DFT results

| Compound | Symmetry | Case | Theory | Lowest ω_opt(Γ) (< 0 if imaginary) [cm⁻¹] |
|---|---|---|---|---|
| Al5Ag | #164 | - | PET-OMat-S (machine-learned potential) | 59.31 |
| 3C-silicon carbide | #216 | (111) plane strained biaxially by +0.5% | MACE-MPA-0 (machine-learned potential) | 736.0 |